Simulation summary

Crystal & Space group & System & Functional & Remark & Result & lab value \\
\hline
(100) VNbO₄ surface & No. 44 & thickness t = 7.9 Å & GGA-PBEsol & - & mean distance to the nearest neighbour 1.834 Å; distance between the film's outermost nuclei 6.282 Å; shortest distance between two atoms 1.801 Å & - \\
rock-salt scandium monocarbide & - & - & MACE-MPA-0 (machine-learned potential) & - & volume 12.8 Å³ per atom & - \\
gamma-molybdenum monocarbide & No. 187 & - & LDA & - & volume 10.0 Å³ per atom & - \\
bulk Janus 3R-MoSSe & - & nanosheet, 4L & rVV10 & doubtful & work function 3.85 eV & - \\
Ti2TaAlC2 & P63/mmc & - & LDA & - & density of states within about 0.4 eV of the Fermi level 0.351 states/eV per atom & - \\
(110) zinc-blende aluminum phosphide surface & - & thickness t = 7.7 Å & HSE & - & calculated smallest direct gap 2.537 eV & bulk AlP (F-43m): smallest direct gap = 3.6 eV (298 K) \\
(10-10) TaW₂ surface & No. 164 & thickness t = 11.8 Å & revPBE & doubtful: it includes the strain energy of another functional's geometry & surface energy 3.30 J/m² & - \\
MgLiBi & No. 216 & - & PBE+D3(BJ) & - & density of states within about 0.2 eV of the Fermi level 0.253 states/eV per atom; mean Fermi velocity 6.632 10⁵ m/s & - \\
BaSrNF & No. 160 & - & SevenNet-l3i5 (machine-learned potential) & - & shear modulus (Hill average) 26.25 GPa; Young's modulus (Hill average) 65.49 GPa; elastic constant C11 85.08 GPa; elastic constant C12 26.46 GPa; elastic constant C13 20.65 GPa; elastic constant C33 83.17 GPa & - \\
wurtzite InN & P63mc & (10-10) surface, 12.3 Å film & GGA-PBE & - & ionization potential 4.98 eV & - \\
Si₅C₃Ge₂ & No. 119 & - & PW91 & - & density of states within about 0.4 eV of the Fermi level 0.211 states/eV per atom & - \\
In₃GaTe₂Se₂ & No. 156 & germanium replacing indium (Ge(In)) (next to 1 In and 3 Te), site fraction 1/12 & PBE+D3(BJ) & - & substitution energy 0.97 eV & - \\
copper chromium diselenide & No. 160 & neutral chromium monovacancy (V(Cr)), periodic cell with 28 atoms & GGA-PBE & - & density of states within about 0.4 eV of the Fermi level 0.301 states/eV per atom; spin polarisation near the Fermi level 56.02 %; net spin moment of the cell 15.66 μB; largest spin moment on one atom 2.961 μB & - \\
(100) GeSiO₄ surface & No. 113 & thickness t = 8.6 Å & r²SCAN & - & ionization potential 8.89 eV & - \\
AlB2-type NbB2 & P6/mmm & Hf substituting for Nb, under +1.2% of biaxial strain in the (0001) plane, 1 in 8 & GGA-PBEsol & - & substitution energy -0.90 eV & - \\
Ti₉WGe₆ & No. 38 & silicon replacing germanium (Si(Ge)) (site 2 of 4), site fraction 1/12 & GGA-PBE & - & substitution energy -0.32 eV & - \\